Calculated properties

DFT (PBE) run on SnOS in #198, (001)-oriented surface, 8.6 Å film (remark: doubtful: it includes the strain energy of another functional's geometry) finished: γ_surf = 0.41 J/m^2
DFT (PBE) run on silicon carbide (SiC) in #194, (101̄0)-oriented surface, 7.5 Å film finished: γ_surf = 2.92 J/m^2; vs observed: SiC (phase not stated): mean surface energy 2.8 J/m² (ceramic)